## NaTmO2 (I41/amd)
MACE-MPA-0 (machine-learned potential) results
V/N: 13.4 Å³/atom

## ordered TaWSe2.5Te1.5 (P3m1), -1.5% biaxial strain in the (0001) plane
PBEsol results
remark: doubtful: the average over energy may be far from the value at the Fermi level itself, and can even change the other way
D(E) averaged from about 0.4 eV below to about 0.4 eV above E_F: 0.441 states/eV per atom

## Pt2GeSi (P21)
MACE-MPA-0 (machine-learned potential) results
remark: doubtful
softest optical mode frequency at q = 0 (negative if unstable): 40.63 cm-1

## phosphorus pentasulfide (Fdd2)
PBEsol results
V/N: 24.5 Å³/atom